Computed values

Formula  Symmetry  Theory  Result  experiment
C23H28N2O5  C2  r2SCAN+rVV10  bulk modulus B 10 GPa  -
C8H20F6N4O6PRh2  P-1  r2SCAN+rVV10  Rh atomic magnetic moment μ(Rh) 0.28 μ_B  -
K4InBr4Cl  I4/m  r2SCAN+rVV10 shifted to the HSE06 gap  n_o(589 nm) 1.81; c-axis refractive index at 589 nm 1.82  -
LaYPd2  Amm2  r2SCAN  heat of formation -0.87 eV/atom  -
B1 AgF  -  r2SCAN  silver 4d density of states at the Fermi energy per eV per silver atom 0.078; fluorine 2p density of states at the Fermi energy per eV per fluorine atom 0.031  -
LaIr2Ga9  P6/mmm  r2SCAN  bulk modulus B 98 GPa  -
TlBeMnS3  Cmcm  r2SCAN  energy above hull (E_hull) 28 meV per atom; cohesive energy 3.87 eV/atom; calculated density 4.93 g/cm3; spin-orbit-corrected formation energy per atom -0.844 eV/atom  -
Ba2CmReO6  Fm-3m  r2SCAN  CIELAB lightness L* 47; CIE a* -1; CIELAB yellow-blue coordinate b* -2; chroma in the CIE L*a*b* colour space 3  -
RbNi2Se3  R-3m  r2SCAN  basal-plane hole effective mass 1.7 mₑ; c-axis hole mass m_h,c 4.2 mₑ  -
Bi2CuAlS5  Cmc2_1  r2SCAN  3p-projected electron count per S site in the occupied bands 4.7; barycentre of the filled part of the S 3p band referenced to the valence band edge E_v -3.59 eV  -
Ba2Ag5AmS6  C2/m  r2SCAN  density of states at the Fermi energy 0.15 per eV per atom  -
Pd6CuSn2  P4_2/mnm  r2SCAN  main component V_zz of the EFG tensor at Cu 1.48 ×10²¹ V/m²; copper electric field gradient (EFG) asymmetry parameter 0.49; Cu NQCC (absolute value) 7.87 MHz; highest Cu NQR frequency 4.09 MHz; main component V_zz of the EFG tensor at Sn -4.02 ×10²¹ V/m²; tin electric field gradient (EFG) asymmetry parameter 0.07  -
Mg3ScS4  I4/mmm  r2SCAN  plasma frequency 2.61 eV; RMS Fermi velocity 3.86 ×10⁵ m/s; λ × ρ_0 29.9 ×10⁻¹⁶ Ω m²; lowest Drude plasma frequency 0.71 eV; largest intraband plasma frequency 3.16 eV; product of resistivity and electron mean free path along the most favourable axis 20.7 ×10⁻¹⁶ Ω m²  -
Pd3Cu7  C2/m  r2SCAN  4d-projected electron count per Pd site in the occupied bands 9.5; DOS-weighted average of E − E_F over occupied Pd 4d states -2.91 eV; 3d-projected electron count per Cu site in the occupied bands 9.8; DOS-weighted average of E − E_F over occupied Cu 3d states -2.47 eV  -
SnSbAs  P3m1  r2SCAN+rVV10  main component V_zz of the EFG tensor at Sn -0.97 ×10²¹ V/m²; tin electric field gradient (EFG) asymmetry parameter 0.00; main component V_zz of the EFG tensor at Sb 0.62 ×10²¹ V/m²; antimony electric field gradient (EFG) asymmetry parameter 0.00; Sb NQCC (absolute value) 8.11 MHz; highest Sb NQR frequency 2.43 MHz  -
Zr5NiZn4  P4/mmm  r2SCAN  bulk modulus B 117 GPa  -
LaBi2O4Te  P4/mmm  r2SCAN  Im ε_inter at ħω = 3 eV 2.9; Im ε_inter at ħω = 5 eV 12  -
C22H34Co2N2O20  P-1  r2SCAN+rVV10  B/G 2.43; longitudinal wave velocity 5.01 km/s; transverse wave speed c_T 2.59 km/s; mean sound velocity v_m 2.89 km/s; Debye temperature 420 K; minimum lattice contribution to the thermal conductivity 1.3 W/(m·K)  -
RuPt  Pmmn  r2SCAN  Im ε_inter at ħω = 3 eV 17; Im ε_inter at ħω = 5 eV 5.0  -
Rb2Ni2PtS4  Fmmm  r2SCAN+SOC  energy separation of the spin-split valence bands 0.00 meV; linear-in-k valence-band spin-splitting parameter 0.00 eV Å; CB spin splitting 0.00 meV; conduction-band spin-splitting constant α 0.00 eV Å  -
Sr2PdPt4As3  P-4m2  r2SCAN  Im ε_inter at ħω = 3 eV 9.4; Im ε_inter at ħω = 5 eV 5.9  -
H-type La2Si2O7  -  r2SCAN shifted to the HSE06 gap  refractive index at 589 nm at 39° to the c axis 1.79; refractive index for 589 nm light polarised at an angle of 26° to the b-axis 1.80; refractive index at 589 nm in a direction 32° from the a axis 1.82  -
TiNb4Mo  P-3m1  r2SCAN  Im ε_inter at ħω = 0.5 eV 161; Im ε_inter at ħω = 0.75 eV 54; Im ε_inter at ħω = 1 eV 24; Im ε_inter at ħω = 1.25 eV 18; Im ε_inter at ħω = 1.5 eV 17; Im ε_inter at ħω = 2 eV 18  -
ZrSnS3  P2_1/m  r2SCAN+rVV10  C11 85.7 GPa; C12 25.1 GPa; C13 15.7 GPa; C22 101 GPa; C23 17.1 GPa; C33 35.8 GPa  -
FrV(SO4)2  P-3  HSE06  max. abs. magnetic moment per V atom (within atomic spheres) 1.58 μ_B  -
t-LiFeO2  Pna2_1  r2SCAN+U  energy above hull (E_hull) 12 meV per atom; calculated density 3.57 g/cm3  LiFeO2 (cubic, Fm-3m): density = 4.368 g/cm³ (single crystal)
Ca4SnS5  I4/mmm  HSE06  theoretical bandgap energy 0.76 eV  -
Fe3B4  Immm  r2SCAN  abs. cross section per particle volume (small sphere in water, 400–700 nm) 14 μm²/μm³; abs. cross section per particle volume (small sphere in water, 700–1350 nm) 5.2 μm²/μm³  -
BiMnInO6  P-31c  r2SCAN+U  E(VB) − E(VB−1) in the spin channel of the valence-band maximum 0.00 eV  -
Rb2RuBr2Cl4  I4/mmm  HSE06  theoretical smallest direct gap 1.65 eV  -
NbFe3Al2  C2/m  r2SCAN  main component V_zz of the EFG tensor at Nb 1.01 ×10²¹ V/m²; niobium electric field gradient (EFG) asymmetry parameter 1; Nb NQCC (absolute value) 7.81 MHz; highest Nb NQR frequency 1.19 MHz  -
Ag2ZnGa  P4/mmm  r2SCAN  free-carrier plasma energy without interband screening 8.02 eV; lowest principal unscreened plasma frequency 7.60 eV; lowest plasmon frequency 11.32 eV; plasmonic figure of merit −ε′/ε″ at 633 nm 0.96; solar absorptance α_s (opaque) 21 %; daylight transmission at 10 nm thickness 19 %  -